Simulation summary

ordered Mg₀.₅Hg₀.₅Te in R3m was studied in r2SCAN+rVV10, where its energy above the convex hull equals 11 meV per atom, its cohesion energy equals 2.48 eV atom⁻¹, its density ρ equals 5.86 g/cc and its spin-orbit-corrected formation energy per atom equals -0.587 eV atom⁻¹.
AlPd₂Mg₂ in C2/c was studied in r2SCAN, where its spectral width of the hyperbolic regime equals 0.00 eV and its average imaginary part of the interband relative permittivity (800–2500 nm) equals 49.